Calculated properties

A Zn atom (bonded to 4 O; 2.60 Å from the defect) at interstitial H (charge -1; as a hydroxyl; nearest metals Zn at 2.4 Å, Zn at 2.5 Å, Zn at 2.6 Å, Zn at 2.6 Å and Ga at 3.2 Å) in amorphous gallium zinc oxide with an atomic Ga:Zn ratio of 1:2 was studied in HSE06 on r2SCAN geometries (remark: such values missed their lab check; a learned potential made the glass; metals trap two of the electrons, and in HSE06 such forms are almost never as stable as charge +1; includes a lasting rearrangement of the glass), where its ⁶⁷Zn NQCC (C_Q) equals 39.0 MHz.